DFT results

Within DFT (PBE), a 2D form of CrSSe is found to have a DOS within ~0.2 eV of E_F of 0.722 states/eV per atom, a spin polarisation of the electronic states near the Fermi level of 85.06 % and a max. atomic spin moment m_s of 2.421 Bohr magnetons.
Within DFT (PBE), PtBi2 in P31m is found to have a DOS within ~0.2 eV of E_F of 0.404 states/eV per atom and an energy difference ΔE with respect to the Pa-3 phase of 25.10 meV/atom.
Within DFT (PBE), AuTe2I in Pmma (+1.2% isotropic strain within the (001) plane) (remark: doubtful) is found to have a DOS within ~0.2 eV of E_F of 0.129 states/eV per atom.
CuPtV2Sc2 in P4/mmm was studied in r2SCAN+rVV10, where its DOS within ~0.2 eV of E_F equals 0.822 states/eV per atom.
MoReS2Se2 in P-6m2 (+1.5% uniaxial strain along [11-20], other dimensions held) was studied in PBE+D3(BJ), where its DOS within ~0.2 eV of E_F equals 0.420 states/eV per atom, its strain energy E_s equals 2.038 meV/atom and its uniaxial stress (+ tensile, − compressive) equals 2.546 GPa.
Sc2VN3 in P-3m1 (+3.6% uniaxial strain along [11-20], other dimensions held) was studied in DFT-LDA, where its DOS within ~0.2 eV of E_F equals 0.297 states/eV per atom and its uniaxial stress (+ tensile, − compressive) equals 16.54 GPa.
Within DFT (PBEsol), auricupride (Cu3Au) (at p = 16 GPa) is found to have a DOS within ~0.2 eV of E_F of 0.230 states/eV per atom, an average electron speed at the Fermi level of 8.988 10⁵ m/s, a direction-averaged ω_p of 7.281 eV and a direction-averaged ρλ of 9.720 10⁻¹⁶ Ω m².
TiZrSiGe in Pmmm was studied in TPSS, where its DOS within ~0.2 eV of E_F equals 0.520 states/eV per atom and its average electron speed at the Fermi level equals 3.567 10⁵ m/s.